TiO2 anatase, (001)-oriented film under +0.5% biaxial strain, space group I41/amd / DFT-LDA (remark: not checked against measurements) / computed band-gap energy 2.06 eV
atomic Cl adsorbed on Si-terminated hexagonal MoSi2(10-11) / optB88-vdW//rev-vdW-DF2 (remark: the same calculation in rev-vdW-DF2 missed its lab check) / adsorption energy E_ads (negative = bound) -3.58 eV / formation energy referenced to gas-phase HCl and H2 -1.37 eV
Ge_Sn in free-standing monolayer 1T-SnSe2 / rev-vdW-DF2 (remark: depends on the cell's size; one charge is never the lowest in HSE06 (negative U); such values missed their lab check) / ε(+/0) − Ev -0.34 eV / Ec − ε(+/0) 1.05 eV / position of the +1/0 defect transition level relative to E_vac -6.51 eV
Si(001)-(2×1) with SB steps lacking rebonded edge atoms and H passivation away from the reaction site, reaction SiH2Cl2(g) → SiH2Cl* + Cl* (dissociative adsorption) at two neighbouring atoms of a step's edge (bare Si and bare Si), lateral cell area of 4.73 nm² / HSE06-D3(BJ)//r2SCAN+rVV10 (remark: r2SCAN+rVV10 missed its lab check on barriers; a spin crossing wasn't calculated) / ΔE‡ (from the adsorbed state) 0.18 eV / relative energy of the transition state (zero = separated reactants) -0.35 eV / Ea,rev 2.20 eV / energetic span of the reaction path (largest rise from any state to a later one) 0.18 eV
anatase TiO2:Si (2 Si_Ti per 8 f.u.), single stress-free SQS cell, C2/m, axes as in undistorted anatase, a ≤ b / DFT-LDA (remark: the same calculation in PBEsol on the r2SCAN+rVV10 structure missed its lab check) / ε∞ along a 5.92 / high-frequency relative permittivity ε∞ in the b direction 5.98 / high-frequency dielectric constant along c 5.73
Cu_2 on TiN(111) whose next N layer is fully replaced by F, adsorbed without reacting with the surface / r2SCAN+rVV10 (remark: this method missed its lab check; an idealized termination) / energy of the heaped or upright form less the flat-lying form -0.22 eV
non-crystalline In–Ga–Zn oxide with [In]:[Ga]:[Zn] = 1:1:4, In atom (bonded to 5 O; 3.40 Å from the defect) at an O vacancy holding two H (charge +2; as one H on metal and a hydroxyl; the missing O was bonded to 2 Ga and 1 Zn; nearest metals Ga at 1.8 Å, Zn at 1.9 Å, Ga at 2.0 Å, Ga at 3.2 Å and Ga at 3.4 Å) / HSE06 on r2SCAN geometries (remark: such values missed their lab check, which had only other elements; a learned potential made the glass; the sign means little, as η is near 1) / quadrupole coupling constant C_Q of ¹¹⁵In 113 MHz
Ta_Ru in RuAl(100) (Al-terminated, site depth 1.3 Å) / r2SCAN+rVV10 on rescaled rev-vdW-DF2 geometries (remark: the same calculation in rev-vdW-DF2 missed its lab check on pure metals) / E_sub (Ta replacing Ru, solid Ta and Ru as references) 1.62 eV / energy change on moving the impurity to this site from an equivalent site 4.3 Å below the surface 1.21 eV